* SrGa₂Se₄ (strontium selenogallate) (I422): r²SCAN+rVV10 density of states effective mass for electrons 0.34 mₑ, CB effective density of states at room temperature 4.9e+18 per cm³, gap to the next-higher conduction band 2.05 eV, hole eff. mass 0.81 mₑ, density of states effective mass of holes 2.5 mₑ, valence band effective density of states N_v at room temperature 1e+20 per cm³
* TiFe₂Pt₃ (Pmmm): DFT-r2SCAN ⟨ε_2^inter⟩ (800–2500 nm) 31